Crystal	Symmetry	Functional	Remark	Energy of mixing from Cs2AgBiBr6 and Cs2AgBiI6 in the Fm-3m structure [meV/atom]
Cs$_2$AgBiI$_4$Br$_2$	I4/mmm, #139	PET-MAD-S 1.6 (machine-learned potential)	doubtful: the cell and its end members may not have kept one structure	4.473